Simulation summary

## Nb4S3Se5 [P3m1], uniaxially strained by +1.2% along [1-100]
HSE06+D3(BJ) results
mean density of states in a window of roughly ±0.4 eV centred on E_F: 0.607 states/eV per atom
E_strain: 1.497 meV per atom
uniaxial tensile stress (negative in compression): 1.963 GPa

## Zr2HfNbSe8 [C2/m], biaxially strained by +2% in the (100) plane, cell otherwise fixed
r²SCAN results
mean density of states in a window of roughly ±0.4 eV centred on E_F: 0.362 states/eV per atom

## CdHgSnSiBi4 [I-4]
LDA results
mean density of states in a window of roughly ±0.4 eV centred on E_F: 0.209 states/eV per atom
highest Γ-point phonon frequency of the simulation cell: 287.3 cm^-1

## NiPt2Cu2Ga [P2/m]
optB86b-vdW results
mean density of states in a window of roughly ±0.4 eV centred on E_F: 0.516 states/eV per atom

## Y4AsSb3 [Cmmm]
LDA results
mean density of states in a window of roughly ±0.4 eV centred on E_F: 0.168 states/eV per atom

## Ba4Zn4SiGePb2 [Imm2]
r2SCAN+rVV10 results
mean density of states in a window of roughly ±0.4 eV centred on E_F: 0.329 states/eV per atom
Ba2Zn2SiPb–Ba2Zn2GePb mixing energy (P-6m2 endmembers as reference): -0.228 meV per atom

## CaAg3Ga2 [Cmmm]
rVV10 results
mean density of states in a window of roughly ±0.4 eV centred on E_F: 0.369 states/eV per atom

## Y3LuO [Pm-3m]
OFR2 results
mean density of states in a window of roughly ±0.4 eV centred on E_F: 1.119 states/eV per atom

## NbAlW10 [P-1]
LDA results
mean density of states in a window of roughly ±0.4 eV centred on E_F: 0.540 states/eV per atom

## HfNi2Ga [Immm]
PBEsol results
mean density of states in a window of roughly ±0.4 eV centred on E_F: 0.649 states/eV per atom
highest Γ-point phonon frequency of the simulation cell: 205.3 cm^-1

## FePt2Ni2 [C2/m]
OFR2 results
mean density of states in a window of roughly ±0.4 eV centred on E_F: 1.174 states/eV per atom
spin polarization around the Fermi energy: -45.27 %
highest spin moment of any atom: 2.864 μB

## Ge4Si3C [Pm]
r²SCAN results
mean density of states in a window of roughly ±0.4 eV centred on E_F: 0.112 states/eV per atom

## TiNb2Al9 [Fmmm], P = 2.5 GPa
r2SCAN+SOC results
mean density of states in a window of roughly ±0.4 eV centred on E_F: 0.262 states/eV per atom

## Zr8CuRuRh2 [I4/mmm]
PBEsol results
mean density of states in a window of roughly ±0.4 eV centred on E_F: 0.787 states/eV per atom
Hill-averaged shear modulus G_H: 55.01 GPa
polycrystalline Young's modulus (Hill): 146.1 GPa
highest Γ-point phonon frequency of the simulation cell: 226.6 cm^-1
Zr4RuRh–Zr4CuRh mixing energy (P4/mmm endmembers as reference): 0.776 meV per atom
ν_VRH: 0.328

## SrNiIn3 [Fmm2]
PBEsol results
remark: doubtful
mean density of states in a window of roughly ±0.4 eV centred on E_F: 0.534 states/eV per atom

## zirconium tritelluride (ZrTe3) [P21/m]
LDA results
mean density of states in a window of roughly ±0.4 eV centred on E_F: 0.326 states/eV per atom

## Cu3Au3Ga2 [Fmmm]
MS2 results
mean density of states in a window of roughly ±0.4 eV centred on E_F: 0.311 states/eV per atom

## ZrV2N3 [R32]
optB88-vdW results
mean density of states in a window of roughly ±0.4 eV centred on E_F: 0.486 states/eV per atom

## Nb6IrRh [Pm-3]
HSE06 results
mean density of states in a window of roughly ±0.4 eV centred on E_F: 0.451 states/eV per atom

## Ta3Mo2WB6 [C2]
rev-vdW-DF2 results
mean density of states in a window of roughly ±0.4 eV centred on E_F: 0.350 states/eV per atom

## TiNbCuAl3 [R3m]
vdW-DF-cx results
mean density of states in a window of roughly ±0.4 eV centred on E_F: 0.670 states/eV per atom

## Mg4Au4GaSn3 [P-43m], on the lattice of Mg4Au4Al3Ga
r2SCAN+rVV10 results
mean density of states in a window of roughly ±0.4 eV centred on E_F: 0.299 states/eV per atom

## PdTaNbS4Se2 [Cm]
r²SCAN results
mean density of states in a window of roughly ±0.4 eV centred on E_F: 0.152 states/eV per atom

## ScNi4Al [Cmmm]
vdW-DF3-opt1 results
mean density of states in a window of roughly ±0.4 eV centred on E_F: 0.667 states/eV per atom

## Nb4VCrC2N4 [Cm], ε_biax = +1.5% in the (100) plane
PBEsol results
mean density of states in a window of roughly ±0.4 eV centred on E_F: 0.400 states/eV per atom
E_strain: 9.556 meV per atom
average in-plane stress (σ_xx + σ_yy)/2 (tensile > 0): 10.01 GPa

## In7N3As3Sb [Imm2], -2.4% uniaxial strain along [001], other dimensions held
rMS-RPBEl results
mean density of states in a window of roughly ±0.4 eV centred on E_F: 0.135 states/eV per atom

## MgInZr8Cu2 [I4/mmm]
r²SCAN results
mean density of states in a window of roughly ±0.4 eV centred on E_F: 0.789 states/eV per atom
highest Γ-point phonon frequency of the simulation cell: 254.8 cm^-1
MgZr4Cu–InZr4Cu mixing energy (P4/mmm endmembers as reference): -18.80 meV per atom

## Hf2ZrSnSe8 [C2/m]
vdW-DF results
mean density of states in a window of roughly ±0.4 eV centred on E_F: 0.207 states/eV per atom

## MgInZr8Au2 [I4/mmm]
PBEsol results
mean density of states in a window of roughly ±0.4 eV centred on E_F: 0.885 states/eV per atom
Hill-averaged shear modulus G_H: 34.94 GPa
polycrystalline Young's modulus (Hill): 93.81 GPa
elastic stiffness constant C11: 121.0 GPa
elastic stiffness constant C12: 74.39 GPa
elastic stiffness constant C13: 96.68 GPa

## HfTeSe [C2/m]
PBEsol results
mean density of states in a window of roughly ±0.4 eV centred on E_F: 0.186 states/eV per atom

## VPd2Cu [I4/mmm]
HSE06 results
mean density of states in a window of roughly ±0.4 eV centred on E_F: 0.252 states/eV per atom
highest spin moment of any atom: 2.123 μB

## Nb8AsP7 [Cmm2], ε_biax = +0.8% in the (010) plane
r²SCAN results
mean density of states in a window of roughly ±0.4 eV centred on E_F: 0.235 states/eV per atom
E_strain: 2.032 meV per atom
average in-plane stress (σ_xx + σ_yy)/2 (tensile > 0): 2.460 GPa